Simulation summary

[ωB97M-V//ωB97X-D3(BJ)] gas-phase abstraction reaction of InF3 with CH3 to give InF2 and CH3F: ΔH_r(T = 298 K) = -40.4 kJ mol⁻¹, Gibbs free energy change for the reaction at 100 °C and 1 bar = -43.9 kJ mol⁻¹, Gibbs free energy change for the reaction at 200 °C and 1 bar = -44.3 kJ mol⁻¹, Gibbs free energy change for the reaction at 300 °C and 1 bar = -44.5 kJ mol⁻¹, Gibbs free energy change for the reaction at 400 °C and 1 bar = -44.4 kJ mol⁻¹
[CCSD(T)//PBE0-D3(BJ)] the gas-phase reaction VI4 + H2O → VI3(OH) + HI (remark: not checked against measurements; the program warned about an electronic state): 298 K reaction enthalpy = 13.7 kJ mol⁻¹
[CCSD(T)//PBE0-D3(BJ)] the gas-phase reaction La(NEtMe)3 + H2O → La(NEtMe)2(OH) + HNEtMe (remark: not checked against measurements): 298 K reaction enthalpy = -70.0 kJ mol⁻¹
[CCSD(T)//PBE0-D3(BJ)] gas-phase reaction CoCp(chd) + H2 → CoH(chd) + CpH, chd: 1,3-cyclohexadiene (remark: not checked against measurements; a large T1 diagnostic): 298 K reaction enthalpy = 271.7 kJ mol⁻¹
[PW6B95-D3(BJ)//ωB97X-D3(BJ)] the gas-phase ligand exchange SiHCl3 + SiH3N(CH3)2 → SiCl3N(CH3)2 + SiH4 (remark: not checked against measurements): ΔH_r(T = 298 K) = -31.6 kJ mol⁻¹
[r2SCAN-D4//ωB97X-D3(BJ)] gas-phase reaction Al(CH3)3 + SiH3OH → Al(OSiH3)(CH3)2 + CH4, second reactant: a molecular model of a lone silanol, in its smallest model; surface modeled: silica (remark: not checked against measurements): ΔH_r(T = 298 K) = -174.9 kJ mol⁻¹
[ωB97M(2)//PBE0-D3(BJ)] gas-phase reaction Ni(EtCp)2 + H2 → Ni(EtCp)H + EtCpH (remark: not checked against measurements): 298 K reaction enthalpy = 188.2 kJ mol⁻¹
[r2SCAN-D4//ωB97X-D3(BJ)] gas-phase abstraction reaction of TiBr4 with SiCl3 to give TiBr3 and SiBrCl3 (remark: the same calculation in ωB97M-V missed its lab check on transition metals' reaction enthalpies): ΔH_r(T = 298 K) = -36.8 kJ mol⁻¹
[r2SCAN-D4//ωB97X-D3(BJ)] gas-phase ligand-exchange reaction PtCl2(CO)2 + AlH(CH3)2 → PtHCl(CO)2 + Al(CH3)2Cl (remark: not checked against measurements): ΔH_r(T = 298 K) = -145.9 kJ mol⁻¹
[CCSD(T)//PBE0-D3(BJ)] gas-phase reaction CH2CHOH → CH2CO + H2 (remark: not checked against measurements): ΔH_r(T = 298 K) = 76.9 kJ mol⁻¹
[PBE0-D3(BJ)//ωB97X-D3(BJ)] the gas-phase protolysis MoH2Cp2 + HCl → MoH2CpCl + CpH (remark: the same calculation in ωB97M-V missed its lab check on transition metals' reaction enthalpies): ΔH_r(T = 298 K) = 128.6 kJ mol⁻¹
[ωB97M-V//ωB97X-D3(BJ)] the gas-phase reaction Si(CH3)3(N(CH3)2) + SiF(OH)(OSiH3)2 → Si(CH3)3(OSiF(OSiH3)2) + HN(CH3)2, second reactant: a molecular model of a silanol beside a fluoride; surface modeled: silica (remark: not checked against measurements): ΔH_r(T = 298 K) = -74.7 kJ mol⁻¹, Gibbs free energy change for the reaction at 100 °C and 1 bar = -64.1 kJ mol⁻¹, Gibbs free energy change for the reaction at 200 °C and 1 bar = -60.9 kJ mol⁻¹, Gibbs free energy change for the reaction at 300 °C and 1 bar = -57.5 kJ mol⁻¹, Gibbs free energy change for the reaction at 400 °C and 1 bar = -54.1 kJ mol⁻¹
[ωB97M-V//ωB97X-D3(BJ)] gas-phase reaction CH3CH2SH + Si(NH2)(OSiH3)3 → NH3 + Si(OSiH3)3(SCH2CH3), second reactant: a molecular model of an amino group on oxide; surface modeled: silicon oxynitride (remark: not checked against measurements): ΔH_r(T = 298 K) = 10.6 kJ mol⁻¹, Gibbs free energy change for the reaction at 100 °C and 1 bar = 28.1 kJ mol⁻¹, Gibbs free energy change for the reaction at 200 °C and 1 bar = 33.7 kJ mol⁻¹, Gibbs free energy change for the reaction at 300 °C and 1 bar = 39.4 kJ mol⁻¹, Gibbs free energy change for the reaction at 400 °C and 1 bar = 45.4 kJ mol⁻¹
[CCSD(T)//PBE0-D3(BJ)] the gas-phase reaction Ge(OEt)4 + HF → GeF(OEt)3 + EtOH (remark: not checked against measurements): 298 K reaction enthalpy = -13.9 kJ mol⁻¹
[ωB97M(2)//PBE0-D3(BJ)] the gas-phase reaction Ga(acac)3 + H2O → Ga(OH)(acac)2 + Hacac, acac: acetylacetonato (remark: not checked against measurements): 298 K reaction enthalpy = 63.8 kJ mol⁻¹
[ωB97M(2)//PBE0-D3(BJ)] the gas-phase reaction NbF5 + SiH4 → NbHF4 + SiH3F (remark: not checked against measurements): 298 K reaction enthalpy = 46.2 kJ mol⁻¹